First-principles data

At the HSE06 ΔSCF level, a Si atom (bonded to 2 O at 1.64 Å and 2 Si at 2.33 to 2.35 Å; 0.6 Å from the defect's centre; 0.9 Å into the Si from the interface) at a regular Si-Si bond with added F (charge +1; 0.6 Å into the Si from the interface) in a stack of atomistic model 3 of SiO<sub>2</sub> on the (001) surface of silicon (remark: atoms' shifts narrowly missed their lab check; one small model of the interface; the passivant doesn't stay bonded at the defect; the named bond stays whole, and another breaks; the frozen core made Si's shifts 12% too large in test molecules) shows an E<sub>B</sub>(Si 2p, with defect) − E<sub>B</sub>(Si 2p, same atom without defect) of 0.55 eV.